First-principles data

PET-OMat-S (machine-learned potential) run on Na3CaYSe4 (P-43m) (remark: without LO-TO splitting) finished: highest phonon wavenumber at q = 0 (without LO–TO splitting) = 254 1/cm